Calculated properties

C18H10Cl2O2Se2 (P-1, triclinic) (under an applied pressure of 2 GPa) was studied in r2SCAN+D3(BJ), where its longest distance from Cl to its first shell of neighbours equals 1.734 Å and its change in volume equals -9.884 %.

Ba6Bi3N2 (I4/mmm, tetragonal) (uniaxial [110] strain of +1%) was studied in PET-MAD-S 1.6 (machine-learned potential), where its energy relative to the unstrained cell equals 0.559 meV/atom and its uniaxial stress, positive in tension equals 0.475 GPa.

Within r²SCAN, TiSeS (P-4m2, tetragonal) is found to have a lattice constant a of 7.105 Å, a lattice constant c of 10.04 Å, a density of 4.164 g/cm³ and a mean distance to the nearest neighbour of 2.448 Å.

HgCl2 (R-3m) was studied in rev-vdW-DF2, where its density equals 5.811 g/cm³, its mean distance to the nearest neighbour equals 2.708 Å, its lattice constant a equals 3.935 Å and its mean distance from the Hg site to its 6 nearest neighbours equals 2.708 Å. In experiments on HgCl2 (Pnma), the density is 5.44 g/cm³ (293 to 298 K).

Within HSE06+D3, alpha-CO (P213) (at 2 GPa) is found to have a lattice constant a of 5.146 Å, a density of 1.365 g/cm³, a mean distance to the nearest neighbour of 1.130 Å, a shortest distance from C to its first shell of neighbours of 1.130 Å, a longest distance from C to its first shell of neighbours of 1.130 Å and a change in volume of -22.78 %. As measured, CO (α, P213) at ambient pressure has a = 5.647 Å and a density of 1.028 g/cm³ (21 K).

Within rev-vdW-DF2, Zr4Ir4Si3Ge (Pm) (-4.5% uniaxial strain along [100]) is found to have a density of states within about 0.4 eV of the Fermi level of 0.546 states/eV per atom.

Within HSEsol, Y3Ru2Au (P4/mmm) is found to have a density of states within about 0.2 eV of the Fermi level of 0.418 states/eV per atom.

CdHfN2 (I41/amd, tetragonal) was studied in PET-MAD-S 1.6 (machine-learned potential), where its lowest optical phonon at the zone centre (negative if imaginary) equals -43.27 cm⁻¹.

CsNaMgCdBi2 (Pmm2, orthorhombic) was studied in HSE06, where its theoretical band gap equals 0.2 eV.

Within SCAN, ScTa6Nb2 (P-3m1, trigonal) (remark: doubtful) is found to have a density of states within about 0.2 eV of the Fermi level of 1.173 states/eV per atom.

In4NPBi2 (P3m1, trigonal) (under an applied pressure of 8 GPa) was studied in PET-OMAD-S (machine-learned potential), where its volume equals 22 Å³/atom.

FePtPdCo (I-4m2) was studied in PBEsol, where its theoretical band gap equals 0.0 eV.